DFT results

GGA-PBEsol gives Ba2Au3Al4As in P-4m2, No. 115 a formation energy of -0.62 eV per atom. HSE gives Zr8NiPtAl2 in P422, No. 89 a formation energy of -0.45 eV per atom.